Compound & System & Functional & Remark & Activation energy relative to the separately adsorbed reactants [eV] \\
\hline
reaction Ir(hfac)(CO)2* + H* → Ir(CO)2* + Hhfac* on Ir(100) & Hhfac: hexafluoroacetylacetone (enol), hfac: hexafluoroacetylacetonate & r2SCAN+rVV10//rev-vdW-DF2 & the same calculation in rev-vdW-DF2 missed its lab check; the saddle is only one stage's, and another may be higher; the barrier may be too low, as DFT didn't follow the whole path; DFT didn't follow the whole path & 0.92 \\